Task: estimate the r²SCAN result for manganous sulfide (MnS) [R-3m] ((0001) plane strained biaxially by -1.2%).
Answer: total magnetic moment per atom 0.00 μB/atom

Task: estimate the GGA-PBEsol result for LaTiTaNbO8 [P2].
Answer: total magnetic moment per atom 0.08 μB/atom

Q: What does rSCAN give for CdMnTe2 [Cm]?
A: The total magnetic moment per atom is 0.00 μB/atom.

Task: estimate the PBE+U result for Pb3Mn2O6 [R-3c].
Answer: total magnetic moment per atom 0.18 μB/atom

Q: What does PW91 give for AuBe5-type ZrNi5 ((111) plane strained biaxially by +2.4%)?
A: The total magnetic moment per atom is 0.10 μB/atom.

Task: estimate the WC result for Fe3Co4Ni2Si3 [P-3m1].
Answer: total magnetic moment per atom 1.10 μB/atom

Task: estimate the PBE+U result for Mn2Ti4O9F2 [C2/m].
Answer: total magnetic moment per atom 0.00 μB/atom

Task: estimate the r²SCAN result for BaSrRu2O6 [Fm-3m].
Answer: total magnetic moment per atom 0.41 μB/atom

Task: estimate the GGA-PBE result for Hf9WCr3P [P6_3/mmc].
Answer: total magnetic moment per atom 0.00 μB/atom

Q: What does HSE give for TiSTe [P-6m2]?
A: The total magnetic moment per atom is 0.12 μB/atom.

Q: What does GGA-PBEsol give for CrTiHfN3 [P3m1] (uniaxial strain ε = +2.4% along [0001])?
A: The total magnetic moment per atom is 0.00 μB/atom.

Task: estimate the r²SCAN result for CoNiCuIn [F-43m].
Answer: total magnetic moment per atom 0.52 μB/atom

Q: What does TASK give for manganese thiophosphate (MnPS3) [C2/m] ((001) plane strained biaxially by +0.8%)?
A: The total magnetic moment per atom is 0.00 μB/atom.

Q: What does DFT-LDA give for Sc2MnS4Cl2 [I4/mmm] (shear strain of +0.75% between the [110] and [001] directions)?
A: The total magnetic moment per atom is 0.33 μB/atom.

Q: What does GGA-PBEsol give for NiAs-type manganese monoantimonide [P6_3/mmc] (ferromagnetic configuration)?
A: The total magnetic moment per atom is 1.61 μB/atom.
Experimentally, MnSb (P63/mmc) has a saturation moment per atom of 1.76 μB (0 K).

Q: What does GGA-PBE give for Co3Ni4Cu [P2/m]?
A: The total magnetic moment per atom is 0.97 μB/atom.